With r²SCAN, we obtain for a neutral Cd vacancy in PbCdSn2Te4 (P2/m) (32-atom cell, from the pure elements) (remark: doubtful) an E_form of 1.0 eV.